Simulation summary

Eu2NiHg10 (I4/mmm) / PBE+U / volume 27 Å³/atom